Calculated properties

Ba4PtP [P2/m], +1% biaxial strain in the (010) plane, other dimensions held / r2SCAN meta-GGA / avg. NN distance r$_{NN}$ 3.147 Å / minimum first-shell distance around P 3.163 Å / first-shell P bond distance (max.) 3.180 Å
Ti2S3 [R-3m] / r²SCAN+rVV10 (remark: without LO-TO splitting) / highest Γ-point phonon frequency 377 cm⁻¹
In$_{2}$BNP$_{2}$ [Cm] / DFT (PBEsol) / average volume per atom 16.8 A^3/atom
HfZnIn2 [P4/mmm] / DFT (PBEsol) / lowest ω$_{opt}$(Γ) (< 0 if imaginary) 104.2 cm⁻¹